Task: estimate the rev-vdW-DF2 result for HfZrS4 [P-1] (remark: doubtful: it relaxed to a cell whose proportions differ from the given one's by over 8%).
Answer: energy relative to the C2/m order with 33% unlike pairs 0.233 meV/atom